Simulation summary

formula	method	nearest-neighbor Zn distance at the lowest-energy site [Å]	Δz from the clean surface's topmost atom, at the most stable binding site [Å]	QTAIM (Bader) charge at the minimum-energy site [e]	adatom local spin magnetic moment, magnitude, by Hirshfeld analysis at the energetically most favourable site [μB]
one adsorbed Sn atom on an Zn(0001) substrate	r²SCAN+rVV10	2.71	2.15	0.06	0.00